First-principles data

With r²SCAN+SOC, we obtain for Sc2PdCu2(110) surface (space group I4/mmm) (film 11.6 angstroms in thickness) (remark: doubtful: it includes the strain energy of another functional's geometry) a surface formation energy of 1.37 J/m2. Calculations on CaAg2Ge2 (space group Fmmm) with r2SCAN yield an electronic DOS in a window of about ±0.4 eV centered on the Fermi energy of 0.305 states/eV per atom. Calculations on beta-MoNi4(100) surface (film 5.7 angstroms in thickness) with r2SCAN yield a mean distance to the closest neighbouring atom of 2.397 angstrom, a slab thickness between the outermost nuclei of 4.689 angstrom and a minimum nearest-neighbour distance of 2.360 angstrom. Calculations on TiAu9(010) surface (space group C2/m) (film 6.0 angstroms in thickness) with EAM (force field) yield a surface formation energy of 1.03 J/m2. Calculations on UPt3(0001) surface (space group P63/mmc) (film 9.9 angstroms in thickness) with PBEsol yield a total magnetic moment per atom of 0.35 μ_B/atom. Calculations on Cd2HgZn2S5 (space group Cm) with r2SCAN yield a directionally averaged hole effective mass (harmonic mean) of 0.357 m_e and an alloy formation enthalpy from the Cm parent compounds Hg3Zn2S5 and Cd3Zn2S5 of 0.354 meV per atom. Calculations on the (10-11) surface of YScO3 (space group R-3) (18.2 Å film) with HSE06 yield a calculated lowest direct bandgap of 4.427 eV. With r²SCAN+D3(BJ)-ATM, we obtain for TaAu5 (space group C2/m) (remark: doubtful: it includes the strain energy of another functional's geometry) an E_form of 0.02 eV per atom.